Cs3HgCl5 [I4/mcm] / r2SCAN meta-GGA / average volume per atom: 36 Å³/atom
Zr2P3S [P4mm] / DFT (PBEsol) / Allen–Dynes logarithmic average frequency: 21.1 meV / London magnetic penetration depth of the defect-free crystal: 51 nm / intrinsic coherence length ξ_0: 444 nm / superconducting gap variation over the Fermi surface: 136 % / λ_ep⟨(ħω)²⟩: 342 meV²